Computed values

[r2SCAN+rVV10] freestanding ZrO2 membrane with (001) faces and 6 cation layers, derived from the monoclinic P21/c polymorph, 2×1 supercell, non-passivated, 2 Nd_Zr and 1 V_O in each 54 Å² cell, dopants placed in the interior (middle) layers (remark: not checked against measurements; the doped film is only metastable): mean change on doping in the bond vectors of cation layer 1 (counted from the surface, mean of both faces) = 0.18 Å, mean change on doping in the bond vectors of cation layer 2 (counted from the surface, mean of both faces) = 0.32 Å, mean change on doping in the bond vectors of cation layer 3 (counted from the surface, mean of both faces) = 0.40 Å
[r2SCAN+rVV10] freestanding ZrO2 membrane with (001) faces and 6 cation layers, derived from the monoclinic P21/c polymorph, bare 2×1 supercell of 54 Å² with 2 Ga substituting for Zr and 1 O vacancy, dopants in cation layer 2 from the surface (remark: not checked against measurements; the doped film is only metastable): mean change on doping in the bond vectors of cation layer 1 (counted from the face near the dopants) = 0.31 Å, mean change on doping in the bond vectors of cation layer 2 (counted from the face near the dopants) = 0.65 Å, mean change on doping in the bond vectors of cation layer 3 (counted from the face near the dopants) = 0.33 Å, mean change on doping in the bond vectors of cation layer 4 (counted from the face near the dopants) = 0.08 Å, mean change on doping in the bond vectors of cation layer 5 (counted from the face near the dopants) = 0.04 Å, mean change on doping in the bond vectors of cation layer 6 (counted from the face near the dopants) = 0.03 Å
[r2SCAN+rVV10] free-standing (100) slab of polar orthorhombic (Pca21) HfO2 with 6 cation layers, c-polar, 1×2 surface cell (51 Å²), clean faces, 1 Al_Hf + 1 F_O, both at the outermost cation layer (remark: not checked against measurements): mean change on doping in the bond vectors of cation layer 1 (counted from the face near the dopants) = 0.35 Å, mean change on doping in the bond vectors of cation layer 2 (counted from the face near the dopants) = 0.17 Å, mean change on doping in the bond vectors of cation layer 3 (counted from the face near the dopants) = 0.06 Å, mean change on doping in the bond vectors of cation layer 4 (counted from the face near the dopants) = 0.03 Å, mean change on doping in the bond vectors of cation layer 5 (counted from the face near the dopants) = 0.02 Å, mean change on doping in the bond vectors of cation layer 6 (counted from the face near the dopants) = 0.01 Å
[r2SCAN+rVV10] isolated ZnO(0001) slab of 7 cation planes built from the P6_3mc wurtzite phase, 2×2 lateral cell, 2 adsorbed OH⁻ on the positive polar face and 2 H⁺ on the negative one, 1 Ca on Zn sites per 36 Å² in the first cation layer of the negative face (remark: not checked against measurements): mean change on doping in the bond vectors of cation layer 1 (counted from the polarization's positive face) = 0.00 Å, mean change on doping in the bond vectors of cation layer 2 (counted from the polarization's positive face) = 0.00 Å, mean change on doping in the bond vectors of cation layer 3 (counted from the polarization's positive face) = 0.00 Å, mean change on doping in the bond vectors of cation layer 4 (counted from the polarization's positive face) = 0.01 Å, mean change on doping in the bond vectors of cation layer 5 (counted from the polarization's positive face) = 0.02 Å, mean change on doping in the bond vectors of cation layer 6 (counted from the polarization's positive face) = 0.03 Å